Calculated properties

AlLa3Zn2 in P4/mmm, #123 was studied in r2SCAN, where its out-of-plane (c-axis) ρλ product equals 14.25 10⁻¹⁶ Ω m².
Mg5Zn in R32, #155 was studied in PBEsol, where its out-of-plane (c-axis) ρλ product equals 10.33 10⁻¹⁶ Ω m².
Within r2SCAN, Ti5Zn in P-6m2, #187 (using the MgTi5 cell parameters) is found to have an out-of-plane (c-axis) ρλ product of 66.75 10⁻¹⁶ Ω m².
TaSi2 in P4/nmm (on the lattice of TaGe2) was studied in r2SCAN, where its out-of-plane (c-axis) ρλ product equals 22.22 10⁻¹⁶ Ω m².